Cd2Al2Se3Te2 (P-3m1), +3% biaxial strain in the (0001) plane
functional: rev-vdW-DF2
volume per atom: 28.7 A^3/atom